First-principles data

We ran LAK on r2SCAN geometries on an O atom (of a hydroxyl; neighbours Ga at 2.12 Å (which has 5 O), In at 2.15 Å (5 O), In at 2.27 Å (6 O); H at 0.975 Å; 0.97 Å from the defect) at interstitial H (charge -1; as a hydroxyl; nearest metals In at 2.4 Å, Ga at 2.5 Å, In at 2.8 Å, In at 2.8 Å and In at 3.2 Å) in amorphous indium gallium zinc oxide with an atomic ratio of In:Ga:Zn = 2:1:1 (remark: such values missed their lab check; a learned potential made the glass; it may ionize in a larger cell; metals trap two of the electrons, and in HSE06 such forms are almost never as stable as charge +1; includes a lasting rearrangement of the glass) and found that its electric quadrupole coupling constant C_Q of the O-17 nucleus is -5.30 MHz and its electric field gradient asymmetry parameter is 0.18. We ran HSE06 ΔSCF on r2SCAN+rVV10 geometries on a surface In atom (bonded to 3 P, and to O of the adsorbate; 0.4 Å below the adsorbate-free surface's top heavy atom) beside intact adsorbed RuO4 on clean InP(110) (coverage 0.68 × 10¹⁴ cm⁻²) (remark: its lab check passed, but had no case like this; partly dissociated, with a bond stretched by over 18%; at best metastable, as a reacted form is lower) and found that its In 3d5/2 core-level shift with respect to the substrate line is -0.18 eV. We ran r2SCAN on substitutional Sn on the Ga site at the As core of the vacancy Frank partial in AsGa (F-43m) (b = 1/3⟨111⟩, ξ = ⟨110⟩, SF plane (111), best core geometry from the search, supercell length 16.0 Å per defect along the line) (remark: this method missed its lab check in Si; includes the potential of a charged line, which depends on the cell) and found that its dislocation binding energy for a Fermi level 0.09 eV above the valence band maximum, positive if attractive is 0.42 eV and its dislocation binding energy for a Fermi level 0.85 eV above the valence band maximum, positive if attractive is 0.79 eV. We ran HISS on an O vacancy near the interface of SiO2 on the polar faces of Al0.25Ga0.75N (1.0 Å into the amorphous SiO2 from interface 1, the metal face, (0001), of Al0.25Ga0.75N against SiO2, total charge +2, reaction: H in the O vacancy + H on a nearby anion → the vacancy + H2) (remark: one path at one site in one model; the H2 is bound to the site; not checked against measurements) and found that its forward reaction barrier is 0.97 eV, its reverse energy barrier is 0.09 eV and its ΔE = E_final − E_initial is 0.88 eV. When an ordered monolayer of the amine C6H7N (R-NH2 → RNH2*, R = phenyl) on bare Cu(110) (4.46 molecules per nm², 2 per cell) is calculated with optB88-vdW on rev-vdW-DF2 geometries (remark: this kind of calculation missed its lab check; such changes were mostly too negative; noisy by about 0.05 eV; a thicker slab binds a little more weakly), the WF shift vs. uncoated substrate is -1.72 eV. We ran HSE06 on oxygen interstitial close to the amorphous HfO2/amorphous Al2O3 interface (1.9 Å into the amorphous Al2O3 from interface 1, bonded to 1 Al + 2 Hf at charge +2, bonded to 2 Al + 1 Hf at charge -2, Fermi level at the VBM of amorphous HfO2, against O2 molecules) (remark: one site in one model; the defect moves or rebonds away from this site; not converged with the cell's size; its depth differs with its charge; not checked against measurements) and found that its E_f (q = +2) is -1.19 eV and its E_f (q = -2) is 5.35 eV. We ran HSE06 on interstitial O near the interface of amorphous La2O3 on amorphous SiO2 (2.0 Å into the amorphous SiO2 from interface 1, bonded to 1 La + 1 O + 1 Si at charge 0, bonded to 2 Si at charge -2) (remark: one site in one model; the defect moves or rebonds away from this site; its depth differs with its charge; this method missed its lab check) and found that its a_iso (17O, atom with the most spin, q = -1) is -53.8 MHz. When the etch reaction BaF2(s) + pyridine(g) → BaF2(py)(g) (py = pyridine) of bulk BaF2 (Fm-3m) is calculated with HSE06-D3(BJ)//r2SCAN+rVV10 (remark: only r2SCAN+rVV10 has a lab check's verdict), the overall ΔE per removed atom is 3.28 eV. When the Zr-Sn pair (Zr_Hf–Sn_Hf) in monoclinic HfO2 (charge -1, spin 1/2, about C1 symmetry, nucleus: O with 2 Hf at 2.01 to 2.10 Å and 1 Sn at 2.07 Å, 2.07 Å from the atom with the most spin) is calculated with HSE06 (remark: this charge is never the stable one), the ¹⁷O principal hyperfine coupling constant (smallest in magnitude) is -54.4 MHz, the ¹⁷O principal hyperfine coupling constant (middle by magnitude) is -54.5 MHz, the largest-magnitude principal value of the ¹⁷O hyperfine tensor is -83.0 MHz and the core contribution to the ¹⁷O Fermi contact term is 6.92 MHz. When substitutional Re on the Al site (Re_Al) in w-AlN (spin state with total moment 1 μB for defect charge +3 and 2 μB for defect charge +2) is calculated with HSE06 (remark: such values missed their lab check), the relaxation energy in charge state +3, from the equilibrium geometry of charge state +2 is 0.74 eV, the Huang–Rhys factor S for relaxation in charge state +3 from the geometry of charge state +2 is 12, the energy of the effective phonon mode at charge +3, 1D configuration coordinate for the +3/+2 transition is 55 meV, the relaxation energy in charge state +2, from the equilibrium geometry of charge state +3 is 0.77 eV, the Huang–Rhys factor S for relaxation in charge state +2 from the geometry of charge state +3 is 12 and the energy of the effective phonon mode at charge +2, 1D configuration coordinate for the +3/+2 transition is 54 meV. We ran harmonic transition-state theory on optB88-vdW//rev-vdW-DF2 on the reaction Ni(Cp)* → Ni(cyclo[CCHCHCHCH])* + H* on Al/Ni-terminated NiAl(110) precovered with 3.2 I per nm² (cell cross-section 0.94 nm^2) (remark: the same calculation in rev-vdW-DF2 missed its lab check on clean surfaces' barriers; an adsorbate's ring lies on the surface, and has nearly left its metal; the barrier may be too high, as the path starts above the reactants' lowest state) and found that its base-10 logarithm of the per-site reverse rate constant in s⁻¹ at 300 °C and unit coverages is 4.2. We ran one-shot HSE06 on r2SCAN+rVV10 orbitals and geometries on a substrate-free ZrO2 film 6 cation layers thick, cut parallel to the (001) plane of the monoclinic P21/c crystal (2×1 cell with bare faces: 2 In substituted for Zr, 1 V_O, 54 Å² cell, dopant layer = 2nd cation layer from the surface) (remark: the same calculation in r2SCAN+rVV10 missed its lab check; the doped film is only metastable with the dopants in the middle) and found that its In segregation energy relative to the film centre, negative when favourable is -0.390 eV per In.